DFT results

| Formula | Symmetry | Method | Remark | top zone-centre optical mode [cm^-1] |
|---|---|---|---|---|
| Ti6NiAs2 | P-62m | SevenNet-l3i5 (machine-learned potential) | without LO-TO splitting | 290 |